First-principles data

crystal, system, theory, remark, result
hydrolytic cleavage of the germanium–selenium bond of the GeSe model compound GeH2(OH)-SeGeH3 by H2O in an aqueous medium, "3 additional explicit water molecules, pure water, direct pathway without an adduct", ωB97M-V/SMD//B3LYP-D4, this method missed its lab check, "Gibbs energy of the reactant complex relative to the separated reactants (25 °C) 15.8 kJ/mol; Gibbs energy of the transition state relative to the separated reactants (Ge-O forms, Ge-Se breaks and H transfer, 25 °C) 74.2 kJ/mol; Gibbs energy of the product complex relative to the separated reactants (25 °C) 59.6 kJ/mol"
Ga on As's site near the interface of pseudomorphic In0.5Ga0.5As on InP(001), "6.7 Å into the In0.5Ga0.5As from interface 1, at a site bonded to 2 Ga + 2 In", HISS, one site in one model; the same calculation in HSE06 missed its lab check, effective correlation energy U (charge -1) 0.37 eV
AsH3 adsorbed on bare Pd(111), "coverage 0.95 per nm², intact", vdW-DF2, "the same calculation in r2SCAN+rVV10 missed its lab check; at best metastable, as a reacted form is lower in r2SCAN+rVV10", adsorption energy (negative if bound) -0.74 eV
(0001)-oriented β-Si3N4 covered by NH2 and NH species at respective areal densities of 6.0 and 6.0 per nm², "etch step (*N)2(*NH)Ti(NH2) + HCl(g) → (*N)2(*NH)TiCl + NH3(g) (HCl replacing NH2; Ti in place of the reacting Si atom), cell area 1.50 nm²", HSE06-D3(BJ)//r2SCAN+rVV10, r2SCAN+rVV10 missed its lab check on barriers; a higher saddle may lie on the way; the saddle covers only a later part of the step, "activation barrier (from the start of the path) 0.13 eV; transition-state energy (relative to the separated reactants) -1.31 eV; overall barrier (largest rise from any state to a later one, desorption included) 0.15 eV"
amorphous Ga-Zn oxide (Ga:Zn = 1:5), "O atom (bonded to 4 Zn; 2.55 Å from the defect) at an O vacancy with one H 2.6 Å away (charge -1; as H on metal; the missing O was bonded to 1 Ga and 2 Zn; the metals nearest to the vacant site are Zn at 1.4 Å, Zn at 1.5 Å, Zn at 1.8 Å, Ga at 2.5 Å and Zn at 2.9 Å)", r²SCAN, "not checked against measurements; a learned potential made the glass; it may ionize in a larger cell; metals trap two of the electrons, and in HSE06 such forms are almost never as stable as charge +1; without the cell's charged background, about 0.2 eV higher per unit of positive charge; with the core hole its sign may differ", initial-state O 1s binding-energy shift (relative to its element's mean in the defect-free film) -0.37 eV; initial-state O 1s binding-energy shift (relative to the same atom without the defect) -0.35 eV
product complex of the gas-phase protolysis Rh(CH2CHCHCH2)Cp + HI → Rh(CH2CHCHCH2)I + CpH, singlet state, ωB97M-V//ωB97X-D3(BJ), not checked against measurements, enthalpy at 298 K relative to the separated reactants -44.4 kJ/mol
low quartz (O2Si), "C_{O}–F_{O} complex, net spin moment: 1 μB for charge +2, 0 μB for charge +1, metastable defect configuration for charge +1", HISS, one charge is never the lowest (negative U); a lower electronic state was found; the pair isn't bound at some charges; such values missed their lab check, "relaxation energy (charge +2, from the geometry of charge +1) 2.42 eV; relaxation energy (charge +1, from the geometry of charge +2) 2.44 eV"
reaction Ni(dmap)2(g) → Ni(s) + Hdmap(g) + CH3N(CH3)CH2C(CH3)O(g), "Hdmap: 1-dimethylamino-2-propanol, dmap: 1-dimethylamino-2-propoxide", ωB97M(2) with measured sublimation enthalpies, the same calculation in ωB97M-V missed its lab check, reaction enthalpy at 298 K 0.88 eV